Calculated properties

BaRhAgSb2 (space group P4/nmm) by r2SCAN+rVV10 → colour CIELAB (L*) 64, colour CIELAB (a*) 11, colour CIELAB (b*) 1, colour CIELAB (C*) 11
YPdAs (space group P6_3mc) by r2SCAN meta-GGA → colour CIELAB (L*) 79, colour CIELAB (a*) -1, colour CIELAB (b*) 3, colour CIELAB (C*) 3
Ni2AgIn2 (space group P4/mbm) by r2SCAN meta-GGA → colour CIELAB (L*) 79, colour CIELAB (a*) -2, colour CIELAB (b*) 5, colour CIELAB (C*) 5
La4CoSnSb (space group Cmcm) by r2SCAN meta-GGA → colour CIELAB (L*) 73, colour CIELAB (a*) -2, colour CIELAB (b*) 4, colour CIELAB (C*) 5
BaPtGe2Si (space group I4mm) by r2SCAN meta-GGA → colour CIELAB (L*) 74, colour CIELAB (a*) 3, colour CIELAB (b*) -2, colour CIELAB (C*) 4
Y3Rh4B4C3 (space group I4/mmm) by r2SCAN meta-GGA → colour CIELAB (L*) 74, colour CIELAB (a*) 1, colour CIELAB (b*) 1, colour CIELAB (C*) 1
Y4C2BiSb (space group P-6m2) by r2SCAN meta-GGA → colour CIELAB (L*) 77, colour CIELAB (a*) -2, colour CIELAB (b*) 4, colour CIELAB (C*) 4
Sc2Mg3Ag3 (space group R3m) by r2SCAN meta-GGA → colour CIELAB (L*) 77, colour CIELAB (a*) 1, colour CIELAB (b*) 6, colour CIELAB (C*) 6
Hf4GaGe7 (space group I-4m2) by r2SCAN meta-GGA → colour CIELAB (L*) 80, colour CIELAB (a*) 0.00, colour CIELAB (b*) 2, colour CIELAB (C*) 2
Nb5Se2S2 (space group C2/m) by r2SCAN meta-GGA → colour CIELAB (L*) 77, colour CIELAB (a*) 2, colour CIELAB (b*) 2, colour CIELAB (C*) 3
Mg6AuAl2 (space group P-62m) by r2SCAN meta-GGA → colour CIELAB (L*) 92, colour CIELAB (a*) 0.00, colour CIELAB (b*) -1, colour CIELAB (C*) 1
Pd8Sn2Sb (space group C2/m) by r2SCAN meta-GGA → colour CIELAB (L*) 77, colour CIELAB (a*) 1, colour CIELAB (b*) 3, colour CIELAB (C*) 3
RbPbBi (space group Imm2) by r2SCAN+rVV10 → colour CIELAB (L*) 88, colour CIELAB (a*) 0.00, colour CIELAB (b*) 4, colour CIELAB (C*) 4
Pd12CuSn3 (space group P4/mmm) by r2SCAN meta-GGA → colour CIELAB (L*) 83, colour CIELAB (a*) 0.00, colour CIELAB (b*) 2, colour CIELAB (C*) 2
TiMo6 (space group R-3m) by r2SCAN meta-GGA → colour CIELAB (L*) 82, colour CIELAB (a*) 0.00, colour CIELAB (b*) 2, colour CIELAB (C*) 2
D019 Mg3Al by r2SCAN meta-GGA → colour CIELAB (L*) 94, colour CIELAB (a*) 0.00, colour CIELAB (b*) -1, colour CIELAB (C*) 1